compound	case	method	remark	total Bader charge of the molecule [e]	guest molecule bond length [Å]	largest atomic displacement u_max (glass atoms only) [Å]	deformation energy of the glass [eV]
a-GeSe2	one N2 molecule, most stable site in a single supercell, center 3.28 Å from the nearest unperturbed host atom, shortest guest–host distance d(N–Se) = 3.33 Å, static	r2SCAN+rVV10	a learned potential made the glass	-0.06	1.113	0.19	0.03
amorphous LaAlO3	one N2 molecule, at one cell's bottleneck, in a ring of 5 Al and 5 O atoms, centred 1.68 Å from the nearest atom of the undisturbed glass, closest contact N to O 2.39 Å, at the transition state	r2SCAN+rVV10	a learned potential made the glass; bonds of the glass change	-0.20	1.120	0.97	0.82
a-GeS2	one CO molecule, transition state with closest guest–host pair C···S at 2.91 Å, in one cell's bottleneck centred 2.52 Å from the nearest atom of the glass without the guest	r2SCAN+rVV10	a learned potential made the glass; one of the path's saddles is unconfirmed, so the barrier may be too low	-0.06	1.142	0.71	0.28